Calculated properties

At the detailed balance with unit sticking on r2SCAN+rVV10//rev-vdW-DF2 level, SiBr3Cl adsorbed on Si-terminated tetragonal WSi2(112) (remark: the same calculation in rev-vdW-DF2 missed its lab check on binding energies) shows a log10 of the rate constant for desorption in s⁻¹ at 200 °C of 11.9, a log10 of the rate constant for desorption in s⁻¹ at 300 °C of 12.7 and a log10 of the rate constant for desorption in s⁻¹ at 400 °C of 13.2. At the rev-vdW-DF2 level, CH2CCH2* → CH2CCH* + H* on the Mo/N-terminated β-Mo2N(001) surface (remark: this method missed its lab check) shows an ETS − EIS, with the adsorbed reactant as initial state of 0.53 eV and an ETS − E(gas-phase reactant) of -2.46 eV. According to RPBE on r2SCAN+rVV10 geometries, a shorted parallel-plate capacitor made of (0001)-oriented WZ ZnO and (111)-oriented, tantalum-terminated TaN electrodes (t = 8 cation layers, B1 TaN strain-matched to the film, single-domain state) (remark: the same calculation in r2SCAN+rVV10 missed its lab check; an interface reacted; sensitive to the k-mesh; carriers spilled into the film in r2SCAN+rVV10, so barriers and fields reflect a pinned band edge, not the interface; includes any change in the interface's bonding) has an electron barrier change ΔΦn upon polarization switching (away from the electrode minus toward it) of 0.01 eV. According to r²SCAN, fcc Rh Σ7 (321)[-111] symmetrical tilt boundary containing Cl (A = 0.81 nm² per solute) (remark: this method missed its lab check) has an energy change on moving the solute from a substitutional site in bulk Rh to the most stable segregation site of -1.62 eV. At the HSE level, the Be_Si defect in alpha-quartz SiO2 (charge -1, spin 1/2, about C1 symmetry, nucleus: O with 2 Si at 1.62 Å, 2.66 Å from the atom with the most spin) shows an isotropic hyperfine interaction with the oxygen-17 nucleus of -7.72 MHz, an electron–nuclear dipolar coupling constant T for ¹⁷O (A∥ = A_iso + 2T) of -2.01 MHz, a ¹⁷O nuclear quadrupole coupling e²Qq/h of -5.57 MHz, an EFG asymmetry (Vxx − Vyy)/Vzz of 0.21, a spin density integrated over the atom's Voronoi cell of 0.011 electrons and a Ns↑ − Ns↓ in the atom's PAW sphere of 0.001 electrons. According to RPBE on r2SCAN geometries, substitutional Mg on the Pt site at the (111) intrinsic stacking fault in Pt (space group Fm-3m) (remark: not checked against measurements) has a segregation energy at the site closest to the fault plane (negative = bound) of -0.035 eV and a segregation energy at the lowest-energy site near the fault (negative = bound) of -0.066 eV. According to PBE0-D3(BJ)//ωB97X-D3(BJ), the gas-phase ion-pair formation e⁻ + [Cu(iPr-amd)]2 → Cu(iPr-amd)⁺ + Cu(iPr-amd)⁻ (rearranged) + e⁻ (iPr-amd: N,N'-diisopropylacetamidinato) (remark: not checked against measurements) has a 0 K thermochemical threshold energy of 9.93 eV. According to HSE06 on r2SCAN geometries, an H atom (of a hydroxyl; nearest O at 1.014 and 1.56 Å; its O has Ga at 1.90 Å (which has 4 O), Ga at 1.91 Å (5 O)) at an O vacancy holding two H (charge +2; as one H on metal and a hydroxyl; the missing O was bonded to 4 Ga; nearest metals Ga at 1.8 Å, Ga at 2.1 Å, Ga at 2.2 Å, Ga at 2.4 Å and Ga at 3.3 Å) in am-Ga2O3 (remark: such values missed their lab check, which had only other elements; a learned potential made the glass) has an electric quadrupole coupling constant C_Q of the ²H nucleus of 0.157 MHz and an electric-field-gradient (EFG) asymmetry η of 0.13. At the rev-vdW-DF2//r2SCAN+rVV10 level, an inhibitor layer of aniline (bound by aniline + OH* → C6H6N* + H2O) on non-crystalline InGaZnO4 with 6.9 surface OH groups per square nanometer (1.16 nm² periodic slab model) (remark: r2SCAN+rVV10 missed its lab check on layers' densities and losses; one patch of a glass that a learned potential made; sensitive to the site; the slab has a lower form) shows an areal density at saturation (limit: no sites left, or further molecules bound more than 0.7 eV less strongly than the first) of 4.3 molecules per nm². According to LC-ωPBE-D3(BJ)/SMD//B3LYP-D4, the aqueous oxidation of the Si-Si bond of SiH(SiH3)2-SiH3 (a cluster model of silicon) by H2O2 with H3O⁺ (3 additional explicit water molecules, 1 M preassociated etchant, single-step oxidation) (remark: this method missed its lab check) has an effective activation Gibbs energy at 25 °C (maximum rise above the lowest preceding minimum, reactants included) of 165.1 kJ mol⁻¹ and a common logarithm of the transition-state theory (TST) rate per bond per second with 1 molar pre-associated etchant at 25 °C of -16.1. According to r²SCAN, an unsupported (100) film with a thickness of 0.5 nm, made of NbP (space group I4_1md) (at 300 K, for charge transport in the [001] direction in a slab of 3 atomic planes) (remark: not checked against measurements; magnetic here, unlike the bulk, perhaps spuriously; functionals differ widely on its moments) has a ballistic conductance normalised to width of 1.37 G₀/nm, a ballistic conductance per unit cross-sectional area of 0.212 ×10¹⁵ S/m², a ballistic conductance per unit area normalised by its bulk value of 8.37, a (σ/τ)/(σ/τ)_bulk at equal constant τ of 3.82 and a relative contribution of the majority spin channel to the total ballistic conductance of 59 %. According to r2SCAN with semicore states, an O atom (bonded to 3 In at 2.14 to 2.21 Å) in amorphous In-Ga-Zn oxide (In:Ga:Zn = 5:1:6) (defect-free, quenched sample 2) (remark: such values missed their lab check; a learned potential made the glass) has an oxygen-17 quadrupolar coupling C_Q of -1.18 MHz. According to LAK ΔSCF on r2SCAN geometries, an In atom (with a share of the trapped electrons; neighbours O at 2.20, 2.25, 2.26, 2.27 and 2.38 Å; nearest metal Zn at 2.72 Å; 2.13 Å from the defect) at an O vacancy holding one H (charge -1; as H on metal; the missing O was bonded to 1 In and 3 Zn; nearest metals Zn at 1.5 Å, Zn at 2.0 Å, Zn at 2.1 Å, In at 2.1 Å and In at 3.5 Å) in indium zinc oxide (amorphous, 1 In per 3 Zn) (remark: not checked against measurements; a learned potential made the glass; it may ionize in a larger cell; metals trap two of the electrons, and in HSE06 such forms are almost never as stable as charge +1; without the cell's charged background, about 0.2 eV higher per unit of positive charge) has an In 3d core-level shift (CLS) from the mean In binding energy in the pristine film of -0.36 eV. According to r2SCAN+rVV10, MeSO3H adsorbed on bare Cu(111) (1.14 intact molecules per nm²) has a net atoms-in-molecules (Bader) charge on the adsorbate of -0.08 e and a Δφ upon adsorption of 0.01 eV. At the ωB97M-V without VV10//ωB97X-D3(BJ) level, gaseous SnMe(NH2) (name: amido(methyl)tin) shows a dipole moment of 0.46 D. According to DD-r2SCAN, the B_Si–Si_N complex in beta-Si3N4 (space group P6_3/m) (charge-state-specific ground-state geometry) (remark: not checked against measurements) has a relaxation volume in charge state +1 with the Fermi level at the valence band maximum of 6.4 Å³ and a relaxation volume in charge state +1 with the Fermi level at the conduction band minimum of 8.7 Å³.